[PBEsol] rhombohedral Sr2N [R-3m, No. 166]: phonon-limited resistivity along the most conductive direction at 300 K = 6.47 μΩ cm, resistivity anisotropy ρ_max/ρ_min = 10.63, resistivity due to phonon scattering at 77 K, calculated with Ziman's formula = 1.25 μΩ cm, relative temperature coefficient of the electron-phonon resistivity, d(ln ρ)/dT, at 300 K = 0.385 % per K, electron momentum relaxation time at 300 K (Drude model) = 81.7 fs, ħω_p (PBEsol) = 2.54 eV
[r²SCAN] monoclinic LaNiGa2 [C2/m, No. 12]: phonon-limited resistivity along the most conductive direction at 300 K = 50.54 μΩ cm, resistivity anisotropy ρ_max/ρ_min = 5.44, phonon contribution to the resistivity at 77 K (Ziman formula, r2SCAN meta-GGA) = 14.86 μΩ cm, phonon-limited (1/ρ)(dρ/dT) at T = 300 K from r2SCAN = 0.347 % per K, τ_Drude (300 K, r2SCAN) = 5.7 fs, ħω_p (r²SCAN) = 3.41 eV
[r²SCAN] orthorhombic V3GeC [Cmcm, No. 63]: phonon-limited resistivity along the most conductive direction at 300 K = 31.16 μΩ cm
[PBEsol] Zr2CBr2 MXene: phonon-limited resistivity along the most conductive direction at 300 K = 32.10 μΩ cm, resistivity anisotropy ρ_max/ρ_min = 116.77, resistivity due to phonon scattering at 77 K, calculated with Ziman's formula = 5.30 μΩ cm, relative temperature coefficient of the electron-phonon resistivity, d(ln ρ)/dT, at 300 K = 0.408 % per K, electron momentum relaxation time at 300 K (Drude model) = 20.0 fs, ħω_p (PBEsol) = 2.26 eV
[r²SCAN] rhombohedral Ca2LaN2 [R-3m, No. 166]: phonon-limited resistivity along the most conductive direction at 300 K = 10.83 μΩ cm
[PBEsol] Mn2Fe3Ga3 [Cmmm]: phonon-limited resistivity along the most conductive direction at 300 K = 36.58 μΩ cm, average current spin polarisation with electron–phonon scattering alone = 42 %, magnitude of the mean spin polarization P of the phonon-limited conductivity = 42 %, maximum current spin polarization in any direction (electron–phonon scattering only) = 57 %
[PBEsol] MgCoB4 [Pbam]: phonon-limited resistivity along the most conductive direction at 300 K = 22.90 μΩ cm, resistivity anisotropy ρ_max/ρ_min = 1.90, resistivity due to phonon scattering at 77 K, calculated with Ziman's formula = 0.94 μΩ cm, relative temperature coefficient of the electron-phonon resistivity, d(ln ρ)/dT, at 300 K = 0.560 % per K, electron momentum relaxation time at 300 K (Drude model) = 33.4 fs, ħω_p (PBEsol) = 2.21 eV
[PBEsol] orthorhombic Sc3S4 [Cmmm, No. 65]: phonon-limited resistivity along the most conductive direction at 300 K = 20.72 μΩ cm, resistivity anisotropy ρ_max/ρ_min = 1.06, resistivity due to phonon scattering at 77 K, calculated with Ziman's formula = 1.94 μΩ cm, relative temperature coefficient of the electron-phonon resistivity, d(ln ρ)/dT, at 300 K = 0.398 % per K, electron momentum relaxation time at 300 K (Drude model) = 15.8 fs, ħω_p (PBEsol) = 3.82 eV
[PBEsol] Fe5Co4Al [P4/m]: phonon-limited resistivity along the most conductive direction at 300 K = 4.26 μΩ cm, average current spin polarisation with electron–phonon scattering alone = 89 %, magnitude of the mean spin polarization P of the phonon-limited conductivity = 89 %, maximum current spin polarization in any direction (electron–phonon scattering only) = 90 %
[PBEsol] cubic TiMnFeSi [F-43m, No. 216]: phonon-limited resistivity along the most conductive direction at 300 K = 25.87 μΩ cm
[PBEsol] cubic Rh4Zn3Al [Im-3m, No. 229]: phonon-limited resistivity along the most conductive direction at 300 K = 4.74 μΩ cm, resistivity anisotropy ρ_max/ρ_min = 1.00, resistivity due to phonon scattering at 77 K, calculated with Ziman's formula = 0.75 μΩ cm, relative temperature coefficient of the electron-phonon resistivity, d(ln ρ)/dT, at 300 K = 0.362 % per K, electron momentum relaxation time at 300 K (Drude model) = 27.9 fs, ħω_p (PBEsol) = 6.08 eV
[r²SCAN] orthorhombic Hf2O [Pnnm, No. 58]: phonon-limited resistivity along the most conductive direction at 300 K = 20.79 μΩ cm, resistivity anisotropy ρ_max/ρ_min = 2.00, phonon contribution to the resistivity at 77 K (Ziman formula, r2SCAN meta-GGA) = 3.76 μΩ cm, phonon-limited (1/ρ)(dρ/dT) at T = 300 K from r2SCAN = 0.381 % per K, τ_Drude (300 K, r2SCAN) = 18.6 fs, ħω_p (r²SCAN) = 3.17 eV
[r²SCAN] trigonal MgZr2N3 [P-3m1, No. 164], spin-orbit: if heavy: phonon-limited resistivity along the most conductive direction at 300 K = 49.01 μΩ cm, resistivity anisotropy ρ_max/ρ_min = 3.70, phonon-limited resistivity at 77 K from the Ziman formula (r2SCAN, including any spin-orbit correction) = 8.05 μΩ cm, d ln ρe-ph/dT at T = 300 K (r2SCAN, SOC-corrected where applicable) = 0.401 % per K, Drude relaxation time at 300 K (r2SCAN, with any spin-orbit correction) = 3.9 fs, ħω_p (r2SCAN, incl. any SOC correction) = 4.39 eV
[PBEsol] hexagonal Rh3Sn2Bi [P-62m, No. 189]: phonon-limited resistivity along the most conductive direction at 300 K = 7.03 μΩ cm, resistivity anisotropy ρ_max/ρ_min = 7.74, resistivity due to phonon scattering at 77 K, calculated with Ziman's formula = 3.07 μΩ cm, relative temperature coefficient of the electron-phonon resistivity, d(ln ρ)/dT, at 300 K = 0.352 % per K, electron momentum relaxation time at 300 K (Drude model) = 19.8 fs, ħω_p (PBEsol) = 3.84 eV
[PBEsol] rhombohedral VFe9Co2Si4 [R-3m, No. 166]: phonon-limited resistivity along the most conductive direction at 300 K = 20.97 μΩ cm, average current spin polarisation with electron–phonon scattering alone = -9 %, magnitude of the mean spin polarization P of the phonon-limited conductivity = 9 %, maximum current spin polarization in any direction (electron–phonon scattering only) = 11 %
[PBEsol] orthorhombic HoAlB4 [Cmmm, No. 65]: phonon-limited resistivity along the most conductive direction at 300 K = 6.34 μΩ cm, resistivity anisotropy ρ_max/ρ_min = 3.05, resistivity due to phonon scattering at 77 K, calculated with Ziman's formula = 0.67 μΩ cm, relative temperature coefficient of the electron-phonon resistivity, d(ln ρ)/dT, at 300 K = 0.534 % per K, electron momentum relaxation time at 300 K (Drude model) = 25.3 fs, ħω_p (PBEsol) = 4.22 eV